DFT results

Q: What does PBE give for cubic HfO$_{2}$ in Fm$\bar{3}$m, no. 225?
A: The energy relative to the P21/c structure is 80.35 meV/atom.